BaCe2O4 in Pnma, (001) surface by RPBE (remark: on (001), N next to Ba, H to Ba and O) -> RPBE energy barrier for dissociative chemisorption of NH3(g) 0.11 eV, DFT-RPBE NH3 dissociation barrier relative to the adsorbed molecule 0.62 eV, DFT-RPBE transition state energy for dissociative chemisorption of NH3 0.108 eV
scheelite SrWO4 in I41/a by GGA-PBEsol -> shear modulus μ 33 GPa, Young's modulus 85 GPa
CsAlO2 in Fd-3m by HSE -> calculated bandgap 6.2 eV
W11Cr5 in Pm by GGA-PBEsol -> bulk modulus B0 303 GPa